Relaxed structures from a DFT study of Ag on Ga's site in Ga7AlAs8 (F-43m)

They can include metastable forms and reference structures, such as a clean host or a free molecule. Learned potentials proposed many of the starting structures, and made any amorphous part.

A periodic cell (AgAl4As32Ga27, charge -1, net moment 1 μB), relaxed in DD-RSH-CAM:
64
Lattice="0 11.3396 0 -11.3396 0 0 0 0 11.3396" pbc="T T T"
Ga -11.318 0.015 0.014
Al -5.675 0.003 0.011
Ga -8.499 2.881 0.005
Ga -2.835 2.851 -0.001
Al -11.303 5.665 0.011
Ga -2.82 8.506 0.003
As -7.092 1.416 1.411
As -1.482 1.371 1.383
As -9.888 4.292 1.366
As -4.253 4.267 1.422
As -7.073 7.1 1.411
As -1.413 7.075 1.413
As -9.905 9.924 1.425
As -4.258 9.918 1.407
Ag -11.314 2.837 2.834
Ga -5.672 2.833 2.831
Ga -8.505 5.665 2.786
Ga -11.338 8.502 2.83
Ga -5.662 8.503 2.825
Ga -2.846 11.331 2.835
Ga -2.857 5.701 2.868
Ga -8.476 11.327 2.873
As -7.095 4.256 4.246
As -1.489 4.277 4.243
As -9.919 7.073 4.242
As -9.896 1.33 4.274
As -4.248 1.425 4.257
As -4.286 7.105 4.272
As -7.054 9.9 4.256
As -1.404 9.932 4.255
Ga -8.515 2.797 5.637
Ga -0.025 5.651 5.636
Ga -5.661 0.004 5.671
Ga -2.837 2.875 5.664
Al -5.682 5.659 5.671
Ga -8.507 8.503 5.66
Ga -2.827 8.51 5.663
Al -11.305 11.331 5.672
As -7.073 1.424 7.092
As -1.404 1.426 7.057
As -9.925 4.243 7.057
As -4.265 4.261 7.096
As -7.088 7.084 7.082
As -1.41 7.094 7.088
As -9.92 9.914 7.096
As -4.238 9.93 7.092
Ga -8.504 0.008 8.502
Ga -2.813 0.024 8.497
Ga -11.336 2.835 8.495
Ga -5.661 2.848 8.507
Ga -8.514 5.664 8.495
Ga -2.826 5.669 8.503
Ga -11.316 8.505 8.508
Ga -5.665 8.508 8.501
As -9.91 1.432 9.926
As -4.26 1.409 9.925
As -7.078 4.254 9.903
As -1.4 4.264 9.926
As -9.932 7.082 9.918
As -4.246 7.09 9.923
As -7.081 9.929 9.924
As -1.409 9.93 9.919
Ga -5.673 5.67 11.334
Ga -8.506 8.5 11.332

A periodic cell (AgAl4As32Ga27, charge -2), relaxed in DD-RSH-CAM:
64
Lattice="0 11.3396 0 -11.3396 0 0 0 0 11.3396" pbc="T T T"
Ga -8.502 2.876 0.003
Al -11.308 5.658 0.01
Ga -5.666 5.663 0.005
Ga -8.512 8.502 0.002
Ga -2.827 8.502 0
Al -5.68 11.336 0.003
As -7.09 1.408 1.412
As -1.436 1.396 1.381
As -9.877 4.303 1.365
As -4.234 4.251 1.417
As -7.071 7.101 1.417
As -1.414 7.07 1.415
As -9.921 9.938 1.415
As -4.271 9.913 1.403
Ga -2.823 0.009 2.773
Ga -5.668 2.837 2.831
Ag -11.304 2.85 2.818
Ga -8.502 5.666 2.791
Ga -11.337 8.507 2.83
Ga -5.661 8.504 2.827
Ga -8.503 0.004 2.883
Ga -2.836 5.674 2.887
As -4.228 1.425 4.242
As -9.922 7.076 4.25
As -1.407 9.947 4.248
As -9.885 1.371 4.297
As -7.09 4.255 4.258
As -1.436 4.288 4.271
As -4.278 7.097 4.267
As -7.061 9.908 4.25
Al -11.297 0.006 5.662
Ga -5.656 0.011 5.657
Ga -8.503 2.785 5.664
Ga -2.823 2.895 5.658
Al -5.68 5.664 5.67
Ga -0.049 5.672 5.667
Ga -8.505 8.505 5.662
Ga -2.827 8.515 5.655
As -7.061 1.417 7.099
As -1.407 1.42 7.06
As -9.921 4.253 7.07
As -4.271 4.266 7.094
As -7.086 7.081 7.084
As -1.418 7.11 7.099
As -9.926 9.917 7.09
As -4.247 9.928 7.08
Ga -8.506 0.006 8.502
Ga -2.827 0.013 8.492
Ga -11.337 2.837 8.501
Ga -5.66 2.841 8.503
Ga -8.513 5.666 8.505
Ga -2.827 5.667 8.505
Ga -11.326 8.504 8.504
Ga -5.667 8.508 8.5
As -9.922 1.418 9.932
As -4.278 1.401 9.91
As -7.071 4.251 9.907
As -1.414 4.253 9.938
As -9.937 7.085 9.922
As -4.251 7.085 9.922
As -7.086 9.924 9.926
As -1.418 9.909 9.898
Ga -0.049 0.001 11.337
Ga -2.836 2.78 11.334
